Simulation summary

Formula	Symmetry	Method	Result
EuMg2As2	P-3m1	HSE	computed Eg (direct) 1.61 eV
VPt9Zn2	P4/mmm	r²SCAN	formation energy -0.5 eV per atom